DFT results

ordered CaTe0.75Se0.25 in Pm-3m, point defect Bi_{Ca} (next to 2 Se and 4 Te), 12.5% Bi doping | DFT-PBEsol (remark: doubtful) | net μ_spin per cell: 0.352 Bohr magnetons | largest on-site spin moment: 0.089 Bohr magnetons
ordered Cd0.2Mg0.8O in I-4m2, point defect N_{O} (site 3 of 3), 20% N doping | mBJ | net μ_spin per cell: 1 Bohr magnetons | largest on-site spin moment: 0.808 Bohr magnetons
ordered RuGe0.25Si0.75 in R3, point defect Mn_{Ru} (next to 1 Ge, 6 Ru and 6 Si), 6.25% Mn doping | DFT-r2SCAN (remark: doubtful: the moment doesn't fit the electron count, so bands are partly filled on this k-mesh) | net μ_spin per cell: 3.328 Bohr magnetons | largest on-site spin moment: 3.075 Bohr magnetons
open-framework Si (Si24) in Cmcm, neutral Si vacancy (site 1 of 3), 60-atom cell | HSE03 (remark: doubtful) | net μ_spin per cell: 2 Bohr magnetons